Within r²SCAN, monoclinic double perovskite Ba₂NdNbO₆ [C2/m, #12] (remark: 4f moments left out) is found to have a net magnetic moment μ of 0.0 μB/atom.

MgV₂O₅ [Cmcm, #63] was studied in r²SCAN+U+rVV10, where its net magnetic moment μ equals 0.0 μB/atom.

Within r²SCAN, HfTiN [Imma] is found to have a net magnetic moment μ of 0.0 μB/atom.

Rb₂Pb₂Te₃ [I2₁3, #199] was studied in r²SCAN+rVV10, where its net magnetic moment μ equals 0.0 μB/atom.

Within r²SCAN, Zr₃Mn₂Ni₄ [P-1, #2] is found to have a net magnetic moment μ of 0.6 μB/atom.

Within r²SCAN, V6CoPd [Pm-3] is found to have a net magnetic moment μ of 0.1 μB/atom.

Within r²SCAN, Y₂Ta₃Si₄ [Pnma, #62] is found to have a net magnetic moment μ of 0.0 μB/atom.

Within r²SCAN+U, K₂CeMnO₄ [P2/c, #13] (remark: the magnetic order is undecided) is found to have a net magnetic moment μ of 0.0 μB/atom.

Within r²SCAN, Cs₂CdI₄ [Pnma, #62] is found to have a net magnetic moment μ of 0.0 μB/atom.

Zr₅Rh₂In₄ [Pbam, #55] was studied in r²SCAN, where its net magnetic moment μ equals 0.0 μB/atom.

Within r²SCAN, Fe3NiSi [C2/m] is found to have a net magnetic moment μ of 1.6 μB/atom.

Within r²SCAN, Gd₁₁YAl₂₀O₄₈ [F222, #22] (remark: the magnetic order is undecided) is found to have a net magnetic moment μ of 0.1 μB/atom.